Relaxed structures from a DFT study of interstitial N at the C core of the 90° Shockley partial in SiC (F-43m)

They can include metastable forms and reference structures, such as a clean host or a free molecule. Learned potentials proposed many of the starting structures, and made any amorphous part.

The defect in the dipole's cell (C288NSi288, charge -1), relaxed in r2SCAN:
577
Lattice="15.0888 -15.1411 0.0158 16.9147 15.1411 -0.0209 0 0 12.3218" pbc="T T T"
C 15.722 -12.926 0.029
Si 17.466 -12.284 0.023
C 12.058 -10.416 0.023
C 17.4 -10.396 0.012
Si 13.839 -9.78 0.018
C 8.442 -7.887 0.021
C 13.823 -7.884 0.011
Si 15.607 -7.255 0.007
Si 10.24 -7.246 0.008
C 15.64 -5.365 0.003
Si 22.705 -4.773 0.007
Si 6.602 -4.7 0.014
C 22.757 -2.891 0.008
C 27.859 -2.916 0.02
C 6.528 -2.807 0.011
Si 2.884 -2.198 0.023
C 14.277 -0.315 -0.002
C 29.401 -0.341 0.01
Si 0.84 0.321 0.034
Si 27.609 0.252 -0.003
Si 6.056 0.361 0.022
C 27.278 2.152 0.034
Si 29.054 2.826 0.016
C 18.15 4.734 -0.006
C 23.545 4.677 0.021
C 12.865 4.768 -0.005
Si 25.352 5.322 0.009
Si 14.628 5.381 -0.005
Si 19.948 5.354 -0.002
C 14.637 7.256 -0.001
C 19.966 7.252 0
Si 11.106 7.859 0.003
Si 16.401 7.888 -0.002
Si 21.758 7.879 0.003
C 11.087 9.718 0.024
C 16.368 9.772 0
C 21.734 9.783 -0.002
Si 12.834 10.36 0.001
Si 18.132 10.407 -0.001
C 18.043 12.295 0.001
Si 14.486 12.906 0.001
Si 24.528 -2.27 0.107
C 2.64 -0.31 0.052
Si 10.908 0.503 0.135
Si 23.531 2.751 0.051
C 25.16 -0.476 0.721
Si 8.812 0.507 1.167
C 26.639 -0.492 1.415
C 20.034 -10.366 1.531
C 16.491 -7.885 1.546
C 21.777 -7.88 1.53
Si 18.261 -7.25 1.541
Si 23.548 -7.289 1.537
C 12.961 -5.355 1.548
C 18.287 -5.369 1.537
C 23.543 -5.445 1.54
Si 20.063 -4.752 1.534
Si 9.366 -4.665 1.512
Si 14.765 -4.732 1.544
C 20.135 -2.868 1.524
C 14.866 -2.838 1.544
C 9.408 -2.735 1.451
Si 21.911 -2.27 1.527
Si 11.331 -2.153 1.526
Si 16.679 -2.205 1.534
C 22.131 -0.377 1.454
C 16.896 -0.318 1.529
Si 18.706 0.314 1.507
C 3.269 2.228 1.544
C 13.641 2.22 1.534
C 18.94 2.203 1.526
C 8.448 2.321 1.466
Si 20.778 2.815 1.531
Si 4.987 2.905 1.521
Si 10.199 2.949 1.52
Si 15.418 2.851 1.535
C 15.492 4.737 1.535
C 20.838 4.716 1.541
C 26.243 4.662 1.548
C 10.22 4.797 1.531
Si 6.699 5.405 1.504
Si 11.989 5.385 1.535
Si 17.273 5.369 1.536
C 11.99 7.246 1.542
C 22.667 7.249 1.548
C 17.291 7.258 1.538
Si 13.749 7.876 1.54
Si 19.072 7.89 1.54
C 13.718 9.75 1.546
C 19.045 9.784 1.54
Si 15.467 10.395 1.542
Si 20.825 10.426 1.539
C 15.381 12.278 1.542
Si 17.119 12.928 1.54
C 16.908 14.82 1.544
C 13.063 -12.937 1.571
Si 14.822 -12.297 1.567
C 14.742 -10.407 1.557
Si 11.131 -9.809 1.562
Si 16.508 -9.772 1.552
C 11.129 -7.89 1.553
Si 12.928 -7.257 1.551
Si 7.545 -7.237 1.562
C 7.55 -5.301 1.552
Si 25.293 -4.829 1.595
C 3.834 -2.817 1.564
Si 26.976 -2.336 1.571
Si 5.616 -2.147 1.575
C 5.35 -0.259 1.621
C 11.747 -0.301 1.587
Si 3.496 0.342 1.578
Si 13.488 0.328 1.555
Si 30.193 0.308 1.553
C 24.365 2.116 1.64
Si 26.271 2.72 1.567
Si 22.651 5.325 1.561
C 25.263 -2.992 1.661
Si 23.885 0.24 1.834
C 9.087 -0.278 2.893
Si 8.599 -2.106 3.024
C 19.519 -0.335 3.045
Si 21.319 0.263 2.997
Si 27.428 0.257 3.032
Si 7.58 2.949 3.015
C 7.581 4.802 3.039
C 15.724 -12.927 3.105
Si 17.47 -12.287 3.102
C 12.052 -10.424 3.099
C 17.398 -10.403 3.091
Si 13.835 -9.786 3.096
Si 19.151 -9.761 3.082
C 8.441 -7.889 3.101
C 13.822 -7.889 3.09
C 19.131 -7.889 3.08
Si 15.606 -7.258 3.086
Si 20.894 -7.274 3.073
Si 10.235 -7.237 3.09
C 15.64 -5.368 3.082
C 20.897 -5.419 3.073
C 10.254 -5.306 3.074
Si 22.665 -4.848 3.071
Si 12.076 -4.707 3.088
Si 17.425 -4.736 3.077
Si 6.654 -4.642 3.098
C 22.662 -3.027 3.057
C 27.852 -2.906 3.115
C 12.157 -2.807 3.096
C 17.521 -2.849 3.071
C 6.649 -2.673 3.098
Si 2.875 -2.201 3.099
Si 14.013 -2.192 3.088
Si 19.31 -2.224 3.063
C 2.639 -0.309 3.099
C 14.276 -0.308 3.111
C 29.299 -0.338 3.053
Si 0.838 0.321 3.092
Si 10.858 0.347 3.089
Si 16.078 0.324 3.086
C 11.012 2.238 3.056
C 16.273 2.213 3.074
C 21.642 2.156 3.084
C 27.25 2.159 3.084
C 5.826 2.351 3.073
Si 18.074 2.844 3.07
Si 29.038 2.815 3.081
Si 12.786 2.856 3.07
C 12.845 4.735 3.073
C 18.153 4.737 3.075
C 23.541 4.68 3.123
Si 25.351 5.32 3.093
Si 9.343 5.402 3.066
Si 14.617 5.365 3.076
Si 19.952 5.361 3.08
C 14.63 7.245 3.079
C 9.339 7.253 3.07
C 19.976 7.265 3.08
Si 11.108 7.852 3.086
Si 16.397 7.883 3.079
Si 21.772 7.902 3.085
C 11.09 9.702 3.103
C 16.365 9.769 3.08
C 21.765 9.826 3.08
Si 12.829 10.362 3.093
Si 18.128 10.405 3.079
C 18.036 12.293 3.077
Si 14.47 12.915 3.076
Si 24.346 -2.348 3.191
Si 6.019 0.501 3.223
Si 23.521 2.755 3.168
C 23.809 -0.516 3.589
Si 8.108 0.511 4.254
C 22.28 -0.514 4.36
C 13.048 -12.938 4.64
Si 14.813 -12.303 4.642
C 14.738 -10.411 4.637
C 20.031 -10.364 4.631
Si 11.148 -9.791 4.64
Si 16.504 -9.776 4.632
C 11.138 -7.879 4.629
C 16.487 -7.889 4.627
C 21.776 -7.882 4.613
Si 12.933 -7.253 4.629
Si 18.256 -7.257 4.62
Si 23.546 -7.282 4.625
Si 7.544 -7.239 4.642
C 12.967 -5.355 4.623
C 18.279 -5.378 4.617
C 23.537 -5.432 4.625
C 7.55 -5.306 4.638
Si 20.053 -4.769 4.611
Si 25.295 -4.821 4.65
Si 9.363 -4.668 4.627
Si 14.77 -4.732 4.622
C 20.118 -2.896 4.602
C 3.814 -2.835 4.633
C 14.876 -2.843 4.62
C 9.4 -2.738 4.622
Si 21.892 -2.34 4.58
Si 26.949 -2.261 4.643
Si 16.688 -2.206 4.615
Si 5.579 -2.148 4.635
C 26.714 -0.372 4.609
C 16.919 -0.319 4.614
Si 13.423 0.341 4.646
Si 18.723 0.313 4.594
Si 30.168 0.308 4.606
C 3.259 2.227 4.632
C 13.629 2.222 4.617
C 18.936 2.204 4.61
C 8.439 2.322 4.55
Si 15.415 2.849 4.613
Si 20.766 2.816 4.611
Si 4.981 2.909 4.625
Si 10.193 2.904 4.595
C 15.489 4.736 4.616
C 20.835 4.719 4.622
C 26.277 4.7 4.628
C 10.215 4.769 4.602
Si 22.645 5.338 4.643
Si 6.699 5.401 4.59
Si 11.984 5.372 4.615
Si 17.271 5.367 4.616
C 11.99 7.233 4.62
C 17.289 7.256 4.619
C 22.663 7.256 4.63
Si 13.749 7.872 4.62
Si 19.07 7.886 4.621
C 13.721 9.744 4.624
C 19.04 9.778 4.619
Si 15.466 10.4 4.619
Si 20.818 10.418 4.619
C 15.381 12.285 4.615
Si 17.118 12.932 4.615
C 16.909 14.824 4.603
C 25.257 -2.966 4.677
Si 11.289 -2.156 4.651
C 5.17 -0.285 4.689
C 11.564 -0.269 4.694
Si 3.427 0.333 4.658
C 24.548 2.12 4.708
Si 26.341 2.788 4.651
Si 24.917 0.217 4.814
C 7.829 -0.286 5.963
Si 21.495 0.248 6.031
Si 19.329 -2.222 6.141
Si 8.319 -2.14 6.097
C 19.608 -0.341 6.089
C 29.377 -0.331 6.144
Si 16.08 0.323 6.147
C 21.682 2.153 6.119
C 5.877 2.256 6.149
Si 18.074 2.842 6.15
Si 7.588 2.937 6.103
C 7.58 4.792 6.125
Si 9.344 5.392 6.141
C 9.34 7.246 6.146
C 15.714 -12.928 6.185
Si 17.46 -12.287 6.182
C 12.058 -10.42 6.181
C 17.396 -10.4 6.173
Si 13.837 -9.783 6.179
Si 19.147 -9.745 6.163
C 8.444 -7.89 6.183
C 13.823 -7.886 6.172
C 19.133 -7.874 6.16
Si 15.606 -7.257 6.168
Si 20.9 -7.259 6.154
Si 10.24 -7.248 6.17
C 15.64 -5.365 6.165
C 20.911 -5.394 6.155
C 10.27 -5.333 6.154
Si 22.679 -4.801 6.164
Si 6.602 -4.7 6.177
Si 12.086 -4.719 6.164
Si 17.427 -4.735 6.159
C 22.703 -2.943 6.154
C 27.848 -2.899 6.166
C 6.528 -2.807 6.173
C 12.188 -2.826 6.16
C 17.529 -2.847 6.155
Si 24.439 -2.327 6.215
Si 2.88 -2.197 6.182
Si 14.025 -2.199 6.16
C 2.627 -0.31 6.205
C 14.281 -0.315 6.16
Si 0.82 0.319 6.184
Si 27.537 0.251 6.195
Si 6.055 0.36 6.183
C 16.27 2.211 6.154
C 27.275 2.158 6.179
C 11.068 2.348 6.151
Si 23.541 2.752 6.188
Si 29.045 2.817 6.172
Si 12.82 2.902 6.156
C 18.15 4.733 6.157
C 23.549 4.676 6.176
C 12.865 4.767 6.158
Si 25.356 5.316 6.173
Si 14.627 5.382 6.158
Si 19.949 5.352 6.162
C 14.636 7.258 6.161
C 19.966 7.251 6.163
Si 11.108 7.852 6.157
Si 16.4 7.891 6.159
Si 21.757 7.881 6.17
C 11.09 9.705 6.162
C 16.366 9.776 6.16
C 21.734 9.784 6.162
Si 12.828 10.376 6.158
Si 18.13 10.41 6.159
C 18.038 12.297 6.158
Si 14.472 12.922 6.153
N 24.472 -0.586 6.264
Si 10.907 0.503 6.298
Si 8.811 0.507 7.329
C 9.408 -2.736 7.612
C 22.127 -0.373 7.646
C 8.448 2.321 7.627
C 13.057 -12.938 7.73
Si 14.815 -12.301 7.726
C 14.742 -10.408 7.718
C 20.034 -10.365 7.692
Si 11.133 -9.816 7.723
Si 16.507 -9.773 7.713
C 11.13 -7.893 7.714
C 16.491 -7.886 7.708
C 21.778 -7.877 7.691
Si 12.928 -7.258 7.713
Si 18.261 -7.25 7.702
Si 23.549 -7.281 7.7
Si 7.546 -7.242 7.724
C 12.963 -5.355 7.71
C 18.288 -5.369 7.7
C 23.546 -5.432 7.701
C 7.55 -5.304 7.713
Si 20.064 -4.751 7.696
Si 25.308 -4.826 7.716
Si 9.366 -4.667 7.673
Si 14.768 -4.731 7.706
C 25.295 -2.989 7.718
C 20.141 -2.869 7.692
C 3.831 -2.816 7.725
C 14.871 -2.838 7.705
Si 21.919 -2.264 7.694
Si 11.332 -2.153 7.687
Si 16.688 -2.205 7.694
Si 26.991 -2.239 7.723
Si 5.613 -2.147 7.735
C 26.893 -0.437 7.72
C 11.748 -0.301 7.747
C 16.919 -0.319 7.681
Si 23.981 0.185 7.702
Si 3.489 0.342 7.735
Si 13.49 0.329 7.715
Si 18.746 0.307 7.651
Si 30.179 0.302 7.711
C 24.395 2.06 7.735
C 3.266 2.228 7.703
C 13.641 2.221 7.696
C 18.955 2.196 7.681
Si 26.29 2.684 7.722
Si 20.795 2.797 7.682
Si 4.985 2.905 7.682
Si 15.419 2.852 7.695
Si 10.198 2.951 7.682
C 26.248 4.646 7.709
C 15.492 4.738 7.697
C 20.845 4.704 7.697
C 10.219 4.799 7.693
Si 22.659 5.31 7.723
Si 6.699 5.407 7.666
Si 11.988 5.388 7.696
Si 17.273 5.369 7.697
C 11.989 7.25 7.702
C 22.669 7.24 7.71
C 17.29 7.259 7.699
Si 13.747 7.883 7.7
Si 19.071 7.89 7.701
C 13.714 9.757 7.702
C 19.044 9.786 7.701
Si 15.462 10.404 7.7
Si 20.823 10.427 7.701
C 15.376 12.286 7.697
Si 17.113 12.932 7.697
C 16.904 14.822 7.698
C 5.345 -0.258 7.781
C 9.088 -0.278 9.054
Si 19.154 -9.757 9.242
C 19.136 -7.883 9.241
Si 15.608 -7.256 9.247
Si 20.901 -7.263 9.234
Si 10.235 -7.24 9.25
C 15.642 -5.367 9.244
C 20.911 -5.402 9.236
C 10.254 -5.308 9.235
Si 22.679 -4.815 9.238
Si 12.077 -4.708 9.249
Si 17.428 -4.735 9.24
C 22.716 -2.972 9.233
C 17.525 -2.849 9.236
Si 14.015 -2.192 9.247
Si 19.317 -2.223 9.228
Si 8.598 -2.107 9.184
C 19.518 -0.337 9.212
Si 10.858 0.347 9.249
Si 16.087 0.323 9.238
Si 21.314 0.276 9.17
Si 27.525 0.26 9.227
C 11.012 2.239 9.217
C 16.277 2.212 9.232
C 21.655 2.153 9.246
C 5.825 2.353 9.233
Si 18.081 2.84 9.225
Si 29.045 2.818 9.247
Si 12.786 2.858 9.231
Si 7.579 2.951 9.176
C 12.844 4.739 9.235
C 18.156 4.734 9.233
C 7.582 4.806 9.2
Si 9.344 5.408 9.227
Si 14.617 5.367 9.235
Si 19.956 5.354 9.236
C 14.628 7.248 9.238
C 9.34 7.261 9.232
C 19.977 7.261 9.239
Si 11.106 7.866 9.242
Si 16.396 7.886 9.238
Si 21.773 7.896 9.245
C 16.362 9.771 9.239
C 21.765 9.823 9.24
Si 12.831 10.377 9.248
Si 18.126 10.407 9.239
C 18.034 12.295 9.237
Si 14.479 12.928 9.243
C 15.722 -12.927 9.266
Si 17.469 -12.286 9.263
C 12.06 -10.42 9.263
C 17.4 -10.4 9.252
Si 13.839 -9.783 9.257
C 8.442 -7.896 9.261
C 13.825 -7.887 9.251
Si 6.653 -4.644 9.258
C 27.859 -2.901 9.27
C 12.158 -2.808 9.256
C 6.648 -2.674 9.258
Si 24.489 -2.421 9.274
Si 2.873 -2.2 9.259
C 24.301 -0.623 9.282
C 2.638 -0.308 9.26
C 14.282 -0.308 9.267
C 29.388 -0.327 9.276
Si 0.836 0.32 9.252
C 27.271 2.166 9.263
Si 23.548 2.691 9.31
C 23.556 4.641 9.275
Si 25.358 5.307 9.25
C 11.088 9.723 9.254
Si 6.017 0.502 9.382
Si 8.107 0.512 10.413
C 23.579 -0.469 10.509
C 22.116 -0.42 10.691
C 8.439 2.323 10.71
C 13.059 -12.934 10.816
Si 14.82 -12.298 10.808
C 14.743 -10.406 10.799
C 20.033 -10.361 10.792
Si 11.153 -9.786 10.8
Si 16.509 -9.772 10.793
C 11.14 -7.876 10.79
C 16.491 -7.885 10.788
C 21.781 -7.874 10.775
Si 12.934 -7.251 10.79
Si 18.261 -7.252 10.781
Si 23.549 -7.271 10.786
Si 7.545 -7.243 10.799
C 12.968 -5.354 10.784
C 18.287 -5.373 10.78
C 23.548 -5.417 10.789
C 7.549 -5.308 10.797
Si 20.062 -4.76 10.776
Si 25.307 -4.811 10.823
Si 9.363 -4.669 10.786
Si 14.77 -4.732 10.783
C 20.134 -2.887 10.771
C 3.814 -2.835 10.792
C 14.874 -2.842 10.781
C 9.4 -2.738 10.781
Si 21.912 -2.314 10.769
Si 26.983 -2.266 10.8
Si 11.289 -2.156 10.811
Si 16.685 -2.206 10.775
Si 5.579 -2.148 10.795
C 26.779 -0.381 10.798
C 5.171 -0.284 10.849
C 16.911 -0.32 10.774
Si 3.427 0.334 10.819
Si 13.425 0.34 10.803
Si 18.709 0.315 10.756
Si 30.22 0.311 10.79
C 3.26 2.229 10.792
C 13.63 2.222 10.775
C 18.937 2.204 10.769
Si 15.417 2.848 10.771
Si 20.768 2.817 10.772
Si 26.357 2.797 10.809
Si 4.982 2.912 10.785
Si 10.193 2.906 10.755
C 15.49 4.736 10.775
C 20.837 4.718 10.78
C 26.284 4.706 10.794
C 10.216 4.771 10.762
Si 22.652 5.32 10.796
Si 6.701 5.407 10.751
Si 11.982 5.379 10.775
Si 17.273 5.365 10.774
C 11.986 7.245 10.781
C 22.667 7.245 10.786
C 17.289 7.255 10.777
Si 13.748 7.874 10.78
Si 19.07 7.885 10.779
C 13.72 9.744 10.783
C 19.04 9.778 10.778
Si 15.467 10.398 10.781
Si 20.818 10.417 10.778
C 15.386 12.281 10.782
Si 17.124 12.931 10.781
C 16.941 14.824 10.786
C 25.296 -2.963 10.856
C 11.566 -0.27 10.853
C 24.571 2.122 10.898
Si 25.055 0.257 11.298
C 7.829 -0.285 12.122
Si 19.152 -9.74 12.325
C 19.139 -7.867 12.322
Si 20.909 -7.248 12.316
C 20.929 -5.376 12.317
C 10.269 -5.332 12.315
Si 12.086 -4.718 12.324
Si 17.426 -4.734 12.319
C 12.187 -2.826 12.321
C 17.522 -2.847 12.315
Si 14.022 -2.199 12.32
Si 19.317 -2.219 12.306
Si 8.32 -2.14 12.257
C 19.543 -0.332 12.284
Si 16.072 0.323 12.308
Si 21.365 0.282 12.255
C 16.268 2.211 12.313
C 21.657 2.169 12.302
C 5.878 2.257 12.309
C 11.068 2.348 12.31
Si 18.071 2.843 12.309
Si 7.589 2.937 12.263
Si 12.82 2.902 12.315
C 7.58 4.793 12.285
Si 9.345 5.393 12.301
C 9.341 7.246 12.306
